Computed values

compound, space group, system, method, result
Ca2PdCuAs2, "P-6m2, no. 187", spin polarization neglected, r2SCAN meta-GGA, B0 73 GPa
rock-salt RaO, -, -, HSE06 hybrid DFT, calculated electronic band gap 3.07 eV